Task: estimate the DFT-r2SCAN result for ZnIrF6 in No. 163.
Answer: gap slope with pressure -10.1 meV/GPa, computed gap slope with log volume 0.47 eV, computed least direct gap slope with log volume 0.47 eV, log moment slope with log volume 0.05 and hydrostatic bulk modulus 47.0 GPa

Task: estimate the r²SCAN+rVV10 result for Bi3AsS3 in P21/m.
Answer: gap slope with pressure -144 meV/GPa, computed gap slope with log volume 4.57 eV, computed least direct gap slope with log volume 4.13 eV and hydrostatic bulk modulus 31.8 GPa

Task: estimate the DFT-r2SCAN result for Sc2O2(SeO3) in P21/c.
Answer: gap slope with pressure 16.0 meV/GPa, computed gap slope with log volume -1.46 eV, computed least direct gap slope with log volume -1.46 eV and hydrostatic bulk modulus 91.1 GPa

Task: estimate the r²SCAN+U result for ZnCr2GeO6 in No. 146.
Answer: gap slope with pressure 14.2 meV/GPa, computed gap slope with log volume -3.09 eV, computed least direct gap slope with log volume -3.14 eV, log moment slope with log volume 0.16 and hydrostatic bulk modulus 217 GPa